Calculated properties

Formula & System & Method & Remark & Oxygen K-edge absorption peak energy (5th of 5 peaks) [eV] \\
\hline
amorphous In-Ga-Zn oxide (In:Ga:Zn = 2:1:1) & O atom (neighbours In at 2.08 Å (which has 5 O), In at 2.10 Å (4 O), In at 2.27 Å (4 O), In at 2.30 Å (5 O); 2.69 Å from the defect) at an O vacancy (charge 0; the missing O was bonded to 3 In and 1 Zn; nearest metals Zn at 1.5 Å, In at 2.1 Å, In at 2.1 Å, In at 2.6 Å and In at 3.5 Å), 1 eV broadening, energy scale calibrated to ZnO's measured peak & LAK with a full core hole on r²SCAN geometries & such values missed their lab check; a learned potential made the glass; it may ionize in a larger cell & 545.7 \\